Computed values

Ti<sub>2</sub>Co<sub>4</sub>Al<sub>3</sub> (P-3m1, no. 164) was studied in EAM (force field) (remark: without LO-TO splitting), where its maximum zone-center phonon frequency (no LO-TO splitting) equals 280 1/cm. ScMnC2 (P4/nmm) was studied in PET-OMat-S (machine-learned potential) (remark: without LO-TO splitting), where its maximum zone-center phonon frequency (no LO-TO splitting) equals 1211 1/cm. Within DFT-PBEsol, BaLaPt (P4/nmm, no. 129) (remark: without LO-TO splitting) is found to have a maximum zone-center phonon frequency (no LO-TO splitting) of 130 1/cm. Within HSE06+D3(BJ), C<sub>2</sub>N<sub>2</sub>Se (Cmce, no. 64) (at 6 GPa) (remark: without LO-TO splitting) is found to have a maximum zone-center phonon frequency (no LO-TO splitting) of 2353 1/cm. AgAu<sub>3</sub>Bi<sub>4</sub>O<sub>8</sub> (R-3m, no. 166) was studied in MACE-MPA-0 (machine-learned potential) (remark: without LO-TO splitting), where its maximum zone-center phonon frequency (no LO-TO splitting) equals 500 1/cm. Within rev-vdW-DF2, LaH<sub>2</sub>I (R-3m, no. 166) (remark: without LO-TO splitting) is found to have a maximum zone-center phonon frequency (no LO-TO splitting) of 1045 1/cm. KFeO<sub>3</sub> (R-3, no. 148) was studied in MACE-MPA-0+D3(BJ) (machine-learned potential) (remark: without LO-TO splitting), where its maximum zone-center phonon frequency (no LO-TO splitting) equals 478 1/cm. Ca<sub>2</sub>PtAu (Amm2, no. 38) (+2.4% uniaxial strain along [100]) was studied in DFT-PBEsol (remark: without LO-TO splitting), where its maximum zone-center phonon frequency (no LO-TO splitting) equals 210 1/cm. Within SevenNet-0 (machine-learned potential), PtCuO<sub>2</sub> (R-3m, no. 166) (remark: without LO-TO splitting) is found to have a maximum zone-center phonon frequency (no LO-TO splitting) of 754 1/cm. Within PET-OMAD-S (machine-learned potential), Li<sub>4</sub>Zn<sub>3</sub> (P6/mmm, no. 191) (remark: without LO-TO splitting) is found to have a maximum zone-center phonon frequency (no LO-TO splitting) of 487 1/cm. Within rVV10, C11H6ClO3P (P-1) (remark: without LO-TO splitting) is found to have a maximum zone-center phonon frequency (no LO-TO splitting) of 3179 1/cm. Within GFN1-xTB (tight binding), Nb7Ru (I4/mmm) (remark: without LO-TO splitting) is found to have a maximum zone-center phonon frequency (no LO-TO splitting) of 204 1/cm. LaAlSe3 (R-3c) was studied in DFT-PBEsol (remark: without LO-TO splitting), where its maximum zone-center phonon frequency (no LO-TO splitting) equals 311 1/cm. ordered Hf<sub>0.5</sub>Zr<sub>0.5</sub>SnAs (P4mm, no. 99) was studied in PET-OMAD-S (machine-learned potential) (remark: without LO-TO splitting), where its maximum zone-center phonon frequency (no LO-TO splitting) equals 229 1/cm. Within DFT-PBEsol, Ti<sub>3</sub>SbTe<sub>6</sub> (R-3, no. 148) (remark: without LO-TO splitting) is found to have a maximum zone-center phonon frequency (no LO-TO splitting) of 270 1/cm. Within MACE-MPA-0 (machine-learned potential), Pt<sub>5</sub>Al<sub>7</sub> (Amm2, no. 38) (remark: without LO-TO splitting) is found to have a maximum zone-center phonon frequency (no LO-TO splitting) of 323 1/cm. SrAu<sub>2</sub>In<sub>2</sub> (P4/nmm, no. 129) was studied in MACE-MPA-0 (machine-learned potential) (remark: without LO-TO splitting), where its maximum zone-center phonon frequency (no LO-TO splitting) equals 144 1/cm. Within rVV10, C<sub>8</sub>H<sub>9</sub>N<sub>3</sub>O<sub>2</sub>Se<sub>2</sub> (P-1, no. 2) (remark: without LO-TO splitting) is found to have a maximum zone-center phonon frequency (no LO-TO splitting) of 3132 1/cm. AgFeIr<sub>2</sub> (Fm-3m, no. 225) was studied in PET-OMat-S (machine-learned potential) (remark: without LO-TO splitting), where its maximum zone-center phonon frequency (no LO-TO splitting) equals 208 1/cm. YAgSe<sub>2</sub> (P-42<sub>1</sub>m, no. 113) was studied in SevenNet-0 (machine-learned potential) (remark: without LO-TO splitting), where its maximum zone-center phonon frequency (no LO-TO splitting) equals 177 1/cm. Within DFT-PBEsol, ordered CdBe<sub>2</sub>Se<sub>1.5</sub>Te<sub>1.5</sub> (P3m1, no. 156) (remark: without LO-TO splitting) is found to have a maximum zone-center phonon frequency (no LO-TO splitting) of 544 1/cm. H-type lanthanum disilicate (-0.75% uniaxial strain along [010]) was studied in DFT-r2SCAN (remark: without LO-TO splitting), where its maximum zone-center phonon frequency (no LO-TO splitting) equals 1033 1/cm. Within DFT-PBEsol, MoNi<sub>3</sub> (Pmmm, no. 47) (remark: without LO-TO splitting) is found to have a maximum zone-center phonon frequency (no LO-TO splitting) of 272 1/cm. Within DFT-PBEsol, KCrS<sub>2</sub>O<sub>8</sub> (P-3, no. 147) (remark: without LO-TO splitting) is found to have a maximum zone-center phonon frequency (no LO-TO splitting) of 1221 1/cm.